First-principles data

Al3NP2 (space group No. 21), N(P)[0] center (site 1 of 3), 24-site supercell / PBEsol / avg. 1NN radial relaxation around the defect (+ outward, − inward) -0.301 Å / displacement d_max of the most displaced host atom 0.319 Å
ordered PdTeSe0.5S0.5 (space group No. 156), V(Pd)[0] center (next to 6 Te), 36-site supercell / PBE+D3(BJ) / avg. 1NN radial relaxation around the defect (+ outward, − inward) -0.125 Å / displacement d_max of the most displaced host atom 0.352 Å
rhombohedral antimony selenide, V(Se)[0] center (3-fold site), 35-site supercell / PBE+D3(BJ) / avg. 1NN radial relaxation around the defect (+ outward, − inward) -0.136 Å / displacement d_max of the most displaced host atom 0.158 Å
ordered Ge1.5Si1.5N4 (space group No. 146), Ge(Si)[0] center, 28-site supercell / PBEsol / avg. 1NN radial relaxation around the defect (+ outward, − inward) 0.091 Å / displacement d_max of the most displaced host atom 0.098 Å
scandium indium aluminum oxide ScIn2AlO6 (space group No. 146), V(In)[0] center (site 2 of 2), 40-site supercell / PBEsol / avg. 1NN radial relaxation around the defect (+ outward, − inward) 0.175 Å / displacement d_max of the most displaced host atom 0.213 Å
niobium tungsten molybdenum sulfide NbWMo2S8 (space group No. 25), V(S)[0] center (site 1 of 4), 24-site supercell / PBE+D3(BJ) / avg. 1NN radial relaxation around the defect (+ outward, − inward) -0.019 Å / displacement d_max of the most displaced host atom 0.045 Å
SnSi5C6 (space group No. 156), C(Si)[0] center (site 4 of 5), 48-site supercell / PBEsol / avg. 1NN radial relaxation around the defect (+ outward, − inward) -0.192 Å / displacement d_max of the most displaced host atom 0.251 Å
ordered NbWS2.5Se1.5 (space group No. 156), V(Se)[0] center (site 1 of 3), 36-site supercell / PBE+D3(BJ) / avg. 1NN radial relaxation around the defect (+ outward, − inward) 0.151 Å / displacement d_max of the most displaced host atom 0.397 Å
Sb2Se2Te (space group No. 160), V(Te)[0] center, biaxially strained by +3% in the (0001) plane, cell of 35 atoms / PBE+D3(BJ) / avg. 1NN radial relaxation around the defect (+ outward, − inward) -0.124 Å / displacement d_max of the most displaced host atom 0.165 Å
niobium tungsten selenide NbWSe4 (space group No. 187), V(Nb)[0] center, 54-site supercell / r2SCAN+D3(BJ) / avg. 1NN radial relaxation around the defect (+ outward, − inward) 0.069 Å / displacement d_max of the most displaced host atom 0.138 Å
Ge3Si (space group P-1), neutral Ge vacancy (site 6 of 6), 32-atom cell / PBE / avg. 1NN radial relaxation around the defect (+ outward, − inward) -0.177 Å / displacement d_max of the most displaced host atom 0.409 Å
ilmenite-type magnesium titanate, V(Ti)[0] center, 40-site supercell / PBEsol / avg. 1NN radial relaxation around the defect (+ outward, − inward) 0.235 Å / displacement d_max of the most displaced host atom 0.353 Å
CoIrGeSi (space group No. 4), Ge(Si)[0] center, 32-site supercell / PBEsol / avg. 1NN radial relaxation around the defect (+ outward, − inward) 0.034 Å / displacement d_max of the most displaced host atom 0.075 Å
tantalum carbide Ta8C5 (space group No. 166), V(Ta)[0] center (4-fold site), 26-site supercell / r2SCAN / avg. 1NN radial relaxation around the defect (+ outward, − inward) -0.001 Å / displacement d_max of the most displaced host atom 0.094 Å
ordered Ge0.375Si0.625 (space group No. 38), V(Ge)[0] center (site 1 of 2), biaxially strained by +4.5% in the (001) plane, cell of 32 atoms / PBEsol / avg. 1NN radial relaxation around the defect (+ outward, − inward) -0.231 Å / displacement d_max of the most displaced host atom 0.299 Å
B2 AlIr (space group No. 221), Al(Ir)[0] center, 64-site supercell / r2SCAN / avg. 1NN radial relaxation around the defect (+ outward, − inward) 0.045 Å / displacement d_max of the most displaced host atom 0.052 Å